Simulation summary

Li2SrGeS4 (space group I-42m) / DFT-r2SCAN / crystal density: 2.98 g/cm³ / energy above the convex hull of competing phases: -40 meV per atom / cohesion energy: 4.02 eV per atom [lab value: density = 3.027 g/cm³ (tetragonal, calculated from X-ray cell)]
Ta2PtS6 (space group C2/m) / rev-vdW-DF2 / ΔHf: -0.9 eV per atom
cubic barium chloride (space group Fm-3m) / r2SCAN0 / crystal density: 3.52 g/cm³ [lab value: BaCl2 (Pnma): density = 3.9 g/cm³ (298 K)]
ZnIn2SnN4 (space group Pm) / DFT-HSE06 / calculated band-gap energy: 0.2 eV